DFT results

PBE predicts that Al3GaB2AsP5 in Cm has an average distance between each P atom and its closest neighbour of 2.084 Å and an average distance between each As atom and its closest neighbour of 2.175 Å.